Simulation summary

At the r²SCAN level, BaMn2PSb [I4mm] (spins ferromagnetic) (remark: doubtful: it includes the strain energy of another functional's geometry) shows an enthalpy of formation of -0.6 eV atom⁻¹.

At the SevenNet-0 (machine-learned potential) level, Pd₃Sn₄ [C2/m, No. 12] shows an enthalpy of formation of -0.5 eV atom⁻¹.

According to HSE06, Sr₂Pd₃CdBi₄ [P4̄m2, No. 115] has an enthalpy of formation of -0.7 eV atom⁻¹.

At the MACE-MPA-0 (machine-learned potential) level, LaAuO₂ [Pnnm, No. 58] shows an enthalpy of formation of -2.2 eV atom⁻¹.